| Formula | Symmetry | System | Method | Result |
|---|---|---|---|---|
| LaPtSi3 | I4mm | - | r2SCAN+rVV10 | V/N 18.2 Å³ per atom |
| Zr2CN | R-3m | - | PBEsol | temperature coefficient of resistivity (TCR) due to electron-phonon scattering at room temperature 0.48 % per K |
| InTe2 | P-3m1 | - | r2SCAN+rVV10 | magnetization M 0.00 Bohr magnetons per atom |
| Sc2MgGa2 | P4/mbm | - | r2SCAN | theoretical density 4.24 g/cm^3; ΔE vs. competing phases -13 meV atom⁻¹; cohesive energy of the solid 3.66 eV/atom; DOS at EF 0.63 per eV per atom |
| SrCaPb | Pnma | - | HSE06 | theoretical minimum direct energy gap 0.62 eV |
| CeSbN | P4/nmm | - | r2SCAN | V/N 22.3 Å³ per atom |
| ScCoC2 | Amm2 | - | r2SCAN, at 300 K with vibrations | r2SCAN volume at room temperature including vibrational effects 10.54 Å³ per atom |
| KICl | I4/mmm | - | r2SCAN | electronic dielectric constant 3.27 |
| Tl4SiO4 | P4_2/n | - | r2SCAN | magnetization M 0.00 Bohr magnetons per atom |
| InThSe | P4/nmm | wavelength: 633, thickness: 10 | r2SCAN, from the optical spectrum | plasma frequency of the conduction electrons 4.12 eV |
| SrMg2Cl6 | P-31m | - | r2SCANh | theoretical Eg 6.97 eV |
| Li6BeO4 | C2/c | - | r2SCAN | theoretical density 2.21 g/cm^3; cohesive energy of the solid 4.36 eV/atom |